Compound, Space group, Functional, Remark, Formation energy [eV per atom]
Cs₂BaCd₂S₄, No. 12, r²SCAN, -, -1.4
Zr₂Nb₂B₃, No. 12, GGA-PBEsol, -, -0.4
SrPb2Se3, Immm, OFR2, -, -1.2
RbLiCoSe₂, No. 119, GGA-PBEsol, not the ground state, -0.7
Sr₄TeSe₃, No. 74, GGA-PBEsol, -, -2.0
MoRu₃Si₂, No. 123, RPA@r2SCAN, -, -0.4
KScS2, P63/mmc, LDA, -, -1.9
CdZnSiO4, P2/m, GGA-PBEsol, -, -1.9
RbY2TlSe4, P-6m2, LAK, doubtful: it includes the strain energy of another functional's geometry, -1.8
Al2ZnN, Cmcm, PET-OMat-S (machine-learned potential), -, -0.4
Li₂ReO₃, No. 167, MACE-MPA-0 (machine-learned potential), not the ground state, -1.7
HfMnAuRh, No. 216, PET-OMat-S (machine-learned potential), -, -0.4
Rh₂CoGe, No. 139, AM05, doubtful: it includes the strain energy of another functional's geometry, -0.3
LaAlS3, Pm-3m, GGA-PBEsol, -, -1.5
NaLiPb2Cl6, R3, HSE06, doubtful: it includes the strain energy of another functional's geometry, -1.5
CoNi₃Se₄, No. 215, r²SCAN, -, -0.3